Simulation summary

C$_{16}$H$_{11}$IO (P1, triclinic) was studied in r2SCAN+rVV10, where its hole effective mass (harmonic mean over directions) equals 2.369 mₑ.
Within MS0, Tl$_{2}$PdF$_{3}$Br (Amm2, orthorhombic) ([001]–[100] shear strain: +2.25%) (remark: doubtful) is found to have a hole effective mass (harmonic mean over directions) of 2.181 mₑ.
beta-tridymite SiO2 (P63/mmc) (+0.75% shear strain between [11-20] and [0001]) was studied in r2SCAN meta-GGA (remark: doubtful), where its hole effective mass (harmonic mean over directions) equals 1.471 mₑ.
LiCoSi2O6 (R3) was studied in r2SCAN meta-GGA (remark: doubtful), where its hole effective mass (harmonic mean over directions) equals 4.920 mₑ.
Within r2SCAN meta-GGA, CdPb4S5 (I4/mmm) is found to have a hole effective mass (harmonic mean over directions) of 0.257 mₑ.
Within optPBE-vdW, γ-Ba$_{4}$Ta$_{2}$O$_{9}$ (P6$_{3}$/m, hexagonal) (at p = 12 GPa) is found to have a hole effective mass (harmonic mean over directions) of 2.291 mₑ.
Within SOGGA11, Sr$_{3}$V$_{2}$O$_{8}$ (C2, monoclinic) (biaxial ε$_{∥}$ = -1.6%, (001) plane) (remark: doubtful) is found to have a hole effective mass (harmonic mean over directions) of 2.819 mₑ.
Within DFT-LDA, C$_{30}$H$_{36}$Br$_{2}$N$_{2}$O$_{4}$ (P$\bar{1}$, triclinic) (remark: doubtful) is found to have a hole effective mass (harmonic mean over directions) of 3.229 mₑ.
Sr$_{3}$Ca$_{3}$HfO$_{8}$ (C2/m, monoclinic) (uniaxial strain ∥ [001]: +2%, transverse dimensions constant) was studied in GGA-PBEsol (remark: doubtful), where its hole effective mass (harmonic mean over directions) equals 1.162 mₑ.
ZrSnPtS$_{6}$ (P3m1, trigonal) (biaxial ε$_{∥}$ = +0.5%, (0001) plane) was studied in revTPSS, where its hole effective mass (harmonic mean over directions) equals 2.460 mₑ.
GeSe$_{2}$ (I$\bar{4}$2d, tetragonal) (biaxial ε$_{∥}$ = +0.8%, (001) plane) was studied in r2SCAN meta-GGA, where its hole effective mass (harmonic mean over directions) equals 0.515 mₑ, its E$_{strained}$ − E$_{unstrained}$ equals 0.163 meV per atom and its average of the two in-plane principal stresses (tension taken as positive) equals 0.117 GPa.
PbCO$_{3}$ (Pmmn, orthorhombic) (at p = 8 GPa) was studied in TASK (remark: doubtful), where its hole effective mass (harmonic mean over directions) equals 2.505 mₑ.